At the r2SCAN on HSE06 geometries level, the point defect Mg_Hf in monoclinic HfO2 (charge -1, spin 1/2, about C1 symmetry, nucleus: O with 2 Hf at 2.16 to 2.23 Å and 1 Mg at 2.17 Å, with the most spin) (remark: this charge is never the stable one) shows a quadrupole coupling eQVzz/h of ¹⁷O of -13.3 MHz and a net spin on the atom (in its Voronoi cell) of 0.771 electrons. At the ωB97M(2)//PBE0-D3(BJ) level, the gas-phase reaction SiHMe(OEt)2 → SiHMe(OH)(OEt) + C2H4 (remark: not checked against measurements) shows an activation enthalpy at 298 K (one step) of 263.6 kJ/mol. At the DD-PBE0 on HSE06 geometries level, the point defect B_Si in 3C-SiC (space group F-43m, No. 216) (3C polytype, charge 0, spin 1/2, about C3v symmetry, nucleus: Si with 4 C at 1.88 to 1.91 Å, 4.9 Å from the atom with the most spin, mean of 3 alike) shows a net spin on the atom (in its Voronoi cell) of 0.009 electrons. According to DFT (PBEsol), fluorite-type AuIn2 (geometry optimized at the r²SCAN level) has a ballistic conductance per area (across the (001) plane) of 0.646 ×10¹⁵ S/m², a ballistic conductance per area (across the (110) plane) of 0.659 ×10¹⁵ S/m² and a ballistic conductance per area (across the (111) plane) of 0.681 ×10¹⁵ S/m². According to PBE0-D3(BJ) on r2SCAN+rVV10 geometries, the reaction Si-O + H2O → Si-OH + H-O of one molecule with one Si-O bond in amorphous HfSiO4 (at one 1.68 Å bond picked for a low product, with the attacked Si bonded to 4 O, and the leaving O to 2 Si at an angle of 130° to the bond) (remark: the same calculation in r2SCAN+rVV10 missed its lab check on reaction energies; a learned potential made the glass; other bonds change too; the search is unsure in glasses with a metal) has a reaction energy (from the free gas and the empty glass, negative if favourable) of -0.96 eV. According to CCSD(T)//ωB97X-D3(BJ), the electron-attachment-induced fragmentation of vapor-phase CrO2Cl2 into CrOCl2⁻ and neutral O (remark: not checked against measurements; a large triples correction) has a thermochemical threshold energy at 0 K of 1.70 eV. According to HSE06-D3(BJ)//r2SCAN+rVV10, the reaction Zn* + In(CH3)3(g) → [1 In in Zn's place, with 1 CH3 adsorbed]* + Zn(CH3)2(g) at a top Zn atom (originally bonded to 3 O) on clean w-ZnO(10-10) (surface unit cell of 1.34 nm²) (remark: not checked against measurements) has a reaction energy of the conversion of -0.91 eV. At the RPBE//rev-vdW-DF2 level, the elementary step CH2NH2* + * → CH2NH* + H* on CoSi2(111) with Si termination shows an activation barrier from the adsorbed reactant of 1.11 eV. At the harmonic transition-state theory on rev-vdW-DF2 level, the reaction Ru(acac)3* + O* → Ru(CH3C(O)CHC(CH2)O)(acac)2* + OH* on Ru(0001) precovered with 5.0 O per nm² (1.59 nm² cell, acac: acetylacetonate) (remark: this method missed its lab check on clean surfaces' barriers; may be too fast, as any rise to the separated fragments isn't counted) shows a log10 of the forward rate constant in s⁻¹ (200 °C, per site at unit coverages) of 2.4, a log10 of the forward rate constant in s⁻¹ (300 °C, per site at unit coverages) of 4.2 and a log10 of the forward rate constant in s⁻¹ (400 °C, per site at unit coverages) of 5.5. According to PBE0-D3(BJ)//ωB97X-D3(BJ), the gas-phase ion-pair formation e⁻ + BCl2I → BClI⁺ + Cl⁻ + e⁻ (remark: not checked against measurements) has a thermochemical threshold energy at 0 K of 8.55 eV. According to PBE0-D3(BJ), the gas-phase reaction Ru(Me-amd)2(CO)2 → Ru(Me-amd)(CH3)(CO)2 + CH3NCNCH3 (Me-amd: N,N'-dimethylacetamidinate) (remark: not checked against measurements) has a reaction enthalpy at 298 K of 207.6 kJ/mol and a reaction entropy at 298 K and 1 bar of 209 J/(mol K). According to r2SCAN + T-matrix and Boltzmann transport, the point defect Se_O in alpha-Al2O3 (space group R-3c, No. 167) (charge state 0, 1×10²⁰ defects per cm³) (remark: this method missed its lab check) has a mean phonon-defect scattering rate (2 THz) of 1.3 ns⁻¹, a mean phonon-defect scattering rate (3 THz) of 11 ns⁻¹, a mean phonon-defect scattering rate (4 THz) of 170 ns⁻¹, a mean phonon-defect scattering rate (6 THz) of 260 ns⁻¹, a mean phonon-defect scattering rate (8 THz) of 190 ns⁻¹ and a mean phonon-defect scattering rate (12 THz) of 200 ns⁻¹. According to r2SCAN+rVV10, regular Ga-O bond near the a-HfO2/a-InGaZn4O7 interface (2.1 Å into the amorphous InGaZn4O7 from interface 1, total charge 0, reaction: Ga-O + H2 → Ga-H + H-O) (remark: one path at one site in one model; the products have a lower arrangement; not checked against measurements) has a reverse barrier of 0.31 eV and a reaction energy (final less initial state) of -0.06 eV. According to PBEsol + harmonic transition-state theory on rescaled r2SCAN geometries and vibrations, O_i migration in TiB2 (titanium boride) (space group P6/mmm, No. 191) (fastest direction, in the (001) plane, at 1 bar O2, assuming a dilute solution and no compound formation) (remark: not checked against measurements) has a log10 of the permeability in atoms/(m s) (100 °C) of -25.4, a log10 of the permeability in atoms/(m s) (400 °C) of -6.4 and a log10 of the permeability in atoms/(m s) (800 °C) of 2.5. According to rev-vdW-DF2//r2SCAN+rVV10, the reaction phenol → C6H5O* + H* (by C-H scission) on bare (111) face of copper (0.88 nm² surface unit cell) (remark: not checked against measurements) has a reaction energy (from the separated reactants to the adsorbed products) of 0.18 eV. At the LDA on r2SCAN geometries level, the (111) coherent twin boundary in BN (space group F-43m, No. 216) (rotational twin) (remark: not checked against measurements) shows a fault energy of 83.6 mJ/m². At the ωB97M-V/SMD//B3LYP-D4 level, breaking of the Si–O bond in the SiO2 model compound Si(OSiH3)2F-OSiH3 by HF combined with ethanoic acid under aqueous conditions (reactants plus 3 explicit H2O, preformed etchant complex conc. 1 M, associative mechanism) (remark: this method missed its lab check) shows an electronic energy of the product complex relative to the separated reactants of -40.6 kJ/mol. According to HSE06 on r2SCAN geometries, an O atom (bonded to 3 In and 1 Ga at 1.86 to 2.59 Å) in amorphous phase of In-Ga-Zn-O with 4:1:1 cation stoichiometry (quenched structure 4, no defects) (remark: such values missed their lab check; a learned potential made the glass) has a quadrupole coupling C_Q of ¹⁷O of -3.39 MHz. At the ωB97M-V//ωB97X-D3(BJ) level, gaseous Si(OtBu)2 (name: bis(tert-butoxo)silicon) (remark: not checked against measurements) shows a vertical ionization energy of 8.53 eV and an adiabatic ionization energy of 7.95 eV. According to scalar-relativistic MP2, the Mg–Co pair (neutral atoms, isolated) (lowest electronic state found, relative to the separated-atom limit) (remark: not checked against measurements; less sure, as one determinant describes the pair poorly; far from CCSD(T), as second order isn't enough) has an interaction energy (1.5 Å apart) of 4.793 eV. According to r2SCAN+rVV10, dual cation-doped m-ZrO2 (P21/c) with Y on 3.12% and Sc on 3.12% of cation sites and charge-compensating vacancies on 1.56% of O sites (zero stress, one Zr30YScO63 special quasirandom structure (SQS)) has a mean static permittivity (at fixed strain) of 19.4, a lowest principal static permittivity (at fixed strain) of 16.2, a middle principal static permittivity (at fixed strain) of 20.3 and a highest principal static permittivity (at fixed strain) of 21.8. At the PBEsol on r2SCAN+rVV10 geometries level, a (100) superlattice of rutile TiO2 and GeO2 (2 and 2 cation planes in turn, stress-free, space group Pmn21, the ideal rutile cell's axes) (remark: this method missed its lab check) shows an optical permittivity along a of 5.49, an optical permittivity along b of 5.55 and an optical permittivity along c of 6.80. According to transition-state theory on HSE06-D3(BJ)//r2SCAN+rVV10, the reaction O-SiH(NMe2)2* + NH2 → O-SiH(NMe2)(NMeCH2)* + NH3 (hydrogen abstraction by a radical; following O-H* + SiH(NMe2)3 → O-SiH(NMe2)2* + HNMe2; the grafted Si is bonded to one O of the surface) on α-cristobalite SiO2(101) with 4.9 single silanols per nm² (1.63 nm² cell) (remark: not checked against measurements; depends by tenths of an eV on whether the radical is hydrogen-bonded; depends on whether the radical takes a hydrogen bond) has a log10 of the rate of crossing the barrier in s⁻¹ (from the gas at 1 Torr, per free site, 100 °C) of 3.1, a log10 of the rate of crossing the barrier in s⁻¹ (from the gas at 1 Torr, per free site, 200 °C) of 3.1, a log10 of the rate of crossing the barrier in s⁻¹ (from the gas at 1 Torr, per free site, 300 °C) of 3.1, a log10 of the rate of crossing the barrier in s⁻¹ (from the gas at 1 Torr, per free site, 400 °C) of 3.1, a log10 of the rate constant of crossing the barrier in s⁻¹ (from the adsorbed state, 100 °C) of 10.5 and a log10 of the rate constant of crossing the barrier in s⁻¹ (from the adsorbed state, 200 °C) of 10.9. At the r2SCAN+rVV10 level, lone antimony adatom on suspended monolayer 1H-MoSe2 with one oxygen dopant replacing an Se atom of the upper face (at the site where it settles coming from above) (remark: this method missed its lab check) shows a height above the sheet's mid-plane of 4.00 Å.